According to transition-state theory on PBEsol with r2SCAN+rVV10's prefactor, a single Mo adatom on Mo(211) (remark: the same calculation in r2SCAN+rVV10 missed its lab check on barriers) has a rate per path of hopping in the second easiest direction (25 °C) of 2.2e-28 s⁻¹, a rate per path of hopping in the second easiest direction (100 °C) of 2.3e-20 s⁻¹, a rate per path of hopping in the second easiest direction (250 °C) of 3.2e-11 s⁻¹ and a rate per path of hopping in the second easiest direction (400 °C) of 3.7e-06 s⁻¹.

At the transition-state theory on r2SCAN+rVV10 level, a single Cu adatom on bare InAs(110) (remark: this method missed its lab check on barriers; the adatom is metastable, as it's lower once it enters or rearranges the surface) shows a rate per path of hopping in the second easiest direction (25 °C) of 0.00013 s⁻¹, a rate per path of hopping in the second easiest direction (100 °C) of 0.22 s⁻¹, a rate per path of hopping in the second easiest direction (250 °C) of 1100 s⁻¹ and a rate per path of hopping in the second easiest direction (400 °C) of 130000 s⁻¹.

According to transition-state theory on PBEsol with r2SCAN+rVV10's prefactor, a lone Ag ad-atom directly on GaN(10-10), with no layer in between (remark: the same calculation in r2SCAN+rVV10 missed its lab check on barriers; the prefactor is assumed, and may be tenfold off) has a rate per path of hopping in the second easiest direction (25 °C) of 92 s⁻¹, a rate per path of hopping in the second easiest direction (100 °C) of 11000 s⁻¹, a rate per path of hopping in the second easiest direction (250 °C) of 2.7e+06 s⁻¹ and a rate per path of hopping in the second easiest direction (400 °C) of 5.7e+07 s⁻¹.

According to transition-state theory on PBEsol with r2SCAN+rVV10's prefactor, a single Mo adatom on Ag(110) (remark: the same calculation in r2SCAN+rVV10 missed its lab check on barriers; the adatom is metastable, as it's lower once it enters or rearranges the surface) has a rate per path of hopping in the second easiest direction (25 °C) of 5e-11 s⁻¹, a rate per path of hopping in the second easiest direction (100 °C) of 1.9e-06 s⁻¹, a rate per path of hopping in the second easiest direction (250 °C) of 0.32 s⁻¹ and a rate per path of hopping in the second easiest direction (400 °C) of 260 s⁻¹.